Computed values

Compound, Space group, Case, Theory, Remark, Energy of substitution [eV]
MgPt2, "I4_1/amd, #141", "lead incorporated on the magnesium sublattice, 1 out of 8", vdW-DF3-opt2, doubtful: it includes the strain energy of another functional's geometry, 1.90
HfPd6Al, "P4/mmm, #123", "zirconium incorporated on the hafnium sublattice, 1 out of 4", r2SCAN, -, 0.11
Cu3AsSe4, P-43m, "P substituting for Se, 1 in 16", r²SCAN+D3(BJ)-ATM, doubtful: it includes the strain energy of another functional's geometry, 0.57
α-PbO2-type tin dioxide, -, "lithium incorporated on the tin sublattice, 1 out of 16", MACE-MPA-0 (machine-learned potential), -, 4.34
scrutinyite (lead dioxide), -, "iron incorporated on the lead sublattice, 1 out of 8", rVV10, doubtful: it includes the strain energy of another functional's geometry, -0.43
cinnabar-type mercury selenide, -, "tin incorporated on the mercury sublattice, 1 out of 12", rVV10, -, -0.29
KCd2Zn2As3, "R-3m, #166", "selenium incorporated on the arsenic sublattice (4-fold site), 1 out of 12", PBEsol, doubtful, -0.37
Ti3NiGe2Si2, Pm, "Mn substituting for Ni, 1 in 4", LDA, doubtful: it includes the strain energy of another functional's geometry, 0.75
A15 Ta3Au, Pm-3n, "Pt substituting for Ta, 1 in 24", SevenNet-l3i5 (machine-learned potential), -, -0.51
La4AlSn3, Pmm2, "Ge substituting for Al, 1 in 4", HSE06, doubtful: it includes the strain energy of another functional's geometry, -0.78
Ag5In, "P-62m, #189", "gallium incorporated on the indium sublattice, 1 out of 6", r2SCAN, -, 0.28
Mg2Ir5GaB2, P4/mbm, "In substituting for Ga, 1 in 4", r²SCAN+rVV10, -, 1.37
AuCuAl, "Ama2, #40", "palladium incorporated on the gold sublattice, 1 out of 12", PET-OMat-S (machine-learned potential), -, -0.70
ilmenite-type ZnSnO3, R-3, "C substituting for Zn, 1 in 8", PET-OMAD-S (machine-learned potential), -, 4.57
Zr3SSe3Te2, "P3m1, #156", "antimony incorporated on the tellurium sublattice (site 1 of 2), 1 out of 8", rVV10, -, 1.27
YSc2, P-3m1, "Zr substituting for Y, 1 in 9", r2SCAN, -, 0.00
MoReSn2S8, "P1, #1", "antimony incorporated on the tin sublattice (site 1 of 2), 1 out of 6", HSE06, doubtful: it includes the strain energy of another functional's geometry, 0.56
Mo2CrS2Se4, "P3m1, #156", "antimony incorporated on the selenium sublattice (site 2 of 4), 1 out of 16", r²SCAN+rVV10, doubtful, 1.19
Ta2W, "C2/m, #12", "niobium incorporated on the tungsten sublattice, 1 out of 12", PBEsol, -, 0.17
WMo2VTe8, P-6m2, "Nb substituting for W, 1 in 4", vdW-DF2, doubtful: it includes the strain energy of another functional's geometry, -1.24
Ti3Co2Au3, P-62m, "Cd substituting for Au, 1 in 9", HSE06, -, 0.56
Pt2Ni3, "I4/mmm, #139", "copper incorporated on the platinum sublattice, 1 out of 10", r²SCAN+rVV10, -, -0.05
LaBiAl2O6, "Imm2, #44", "silicon incorporated on the bismuth sublattice, 1 out of 4", PET-OMat-S (machine-learned potential), -, -0.60
Ti2V5W5, "P3m1, #156", "hafnium incorporated on the vanadium sublattice (next to 2 Ti, 3 V and 9 W), 1 out of 15", SevenNet-l3i5 (machine-learned potential), -, 0.23
InBiO4, P2/c, "N substituting for O (next to 2 Bi and 1 In), 1 in 16", r²SCAN+rVV10, -, 4.33
distrontium cuprate, "Immm, #71", "cadmium incorporated on the strontium sublattice, 1 out of 10", r2SCAN, -, 4.17
rock-salt cadmium oxide, -, "erbium incorporated on the cadmium sublattice, 1 out of 16", PBEsol, -, -5.12
La6Ir2CoAu, "R3, #146", "manganese incorporated on the iridium sublattice (next to 1 Co and 6 La), 1 out of 6", PBEsol, -, 2.74
ZrAl3, C2/m, "Sc substituting for Zr, 1 in 8", rev-vdW-DF2, doubtful: it includes the strain energy of another functional's geometry, 0.14
alpha-cadmium diphosphide, -, "iridium incorporated on the cadmium sublattice, 1 out of 16", MS0, doubtful: it includes the strain energy of another functional's geometry, 1.89
YNi3Zn2, "Cmmm, #65", "lanthanum incorporated on the yttrium sublattice, 1 out of 6", HSE06, -, 0.27
high-temperature Ru2Ge3, -, "magnesium incorporated on the ruthenium sublattice (site 1 of 3), 1 out of 16", r²SCAN+D3(BJ)-ATM, doubtful: it includes the strain energy of another functional's geometry, 2.81